Computed values

crystal & space group & system & functional & Γ$_{4ph}$/Γ$_{total}$ of heat-carrying phonons at 100 K (r2SCAN+U, BTE) [%] & thermal-conductivity-weighted median phonon mean free path Λ$_{50}$ at 100 K (Boltzmann transport, r2SCAN with Hubbard U) [nm] \\
\hline
Ba$_{2}$AlV$_{2}$F$_{11}$ & P3$_{2}$, #145 & temperature: 100 & r2SCAN+U & 9.0 & 27.5 \\